r²SCAN run on La2SI2 (R-3m) finished: smallest principal value of ħω_p = 0.13 eV, intermediate principal plasma energy normalized to the largest = 1, solar absorptance α_s (flat surface) = 61 %, light transmittance τ_v of a layer of thickness 10 nm under daylight illumination = 64 %, −ε′/ε″ (633 nm) = 0.00, optical reflectivity at a wavelength of 633 nm = 23 %